We ran SevenNet-l3i5 (machine-learned potential) on MnNi3Al2 intermetallic [P4/mmm, No. 123] and found that its shear modulus (Hill average) is 28.29 GPa, its Young's modulus (Hill average) is 78.84 GPa, its elastic constant C11 is 146.4 GPa, its elastic constant C12 is 144.1 GPa, its elastic constant C13 is 104.2 GPa and its elastic constant C33 is 132.5 GPa.
We ran vdW-DF-C09 on W4NbMo5 [P4/mmm] (remark: doubtful: it includes the strain energy of another functional's geometry) and found that its formation energy is 0.0 eV per atom.
We ran PET-MAD-S 1.6 (machine-learned potential) on Ta7Cu6 intermetallic [R-3m, No. 166] (remark: without LO-TO splitting) and found that its highest zone-center phonon frequency is 298 cm⁻¹.
When TaMnPd6 [P4/mmm] is calculated with DFT (PBEsol), the formation energy is -0.4 eV per atom.
We ran PBEsol+DMFT on barium chromium niobium oxide (Ba2CrNbO6) [Fm-3m, No. 225] (-1.6% axial strain in the [111] direction) (remark: not the ground state) and found that its largest lasting moment of a d shell in the paramagnet is 2.875 μB and its largest instantaneous moment of a d shell is 3.037 μB.
When Sr2Cu2TiSe5 [C2/m] is calculated with WC, the density of states within about 0.2 eV of the Fermi level is 0.232 states/eV per atom.
We ran DFT (r2SCAN) on Pb3Cd3S2Se4 [P-3m1, No. 164] and found that its volume is 25 Å³ per atom.
When tin(II) bromide [Pnma, No. 62] (+3% axial strain along [001] at fixed cross-section) is calculated with evGW@r2SCAN, the computed band gap is 3.9 eV. In the lab, unstrained SnBr2 (Pnma) shows a band gap of 3.4 eV.
We ran PET-OMAD-S (machine-learned potential) on SnGe3Si6 [I-4m2, No. 119] and found that its elastic constant C44 is 49.63 GPa, its Poisson's ratio (Hill average) is 0.269, its Vickers hardness (empirical estimate) is 6.114 GPa, its longitudinal speed of sound in a polycrystal is 5.797 km/s, its transverse speed of sound in a polycrystal is 3.258 km/s and its elastic Debye temperature is 385.3 K.
When ScAlSi2 [P-3m1] (on the lattice of LaAlSi2) is calculated with r2SCAN-L (remark: doubtful), the density of states within about 0.2 eV of the Fermi level is 0.332 states/eV per atom.
We ran r2SCAN+D3(BJ) on MgZnIn4Se8 [R3m] (remark: doubtful: it includes the strain energy of another functional's geometry) and found that its formation energy is -0.8 eV per atom.
We ran DFT (r2SCAN) on TaNb2W4Cr intermetallic [R-3m, No. 166] and found that its density of states within about 0.2 eV of the Fermi level is 0.520 states/eV per atom, its shear modulus (Hill average) is 99.43 GPa, its Young's modulus (Hill average) is 264.0 GPa, its elastic constant C11 is 374.4 GPa, its elastic constant C12 is 190.9 GPa and its elastic constant C13 is 194.7 GPa.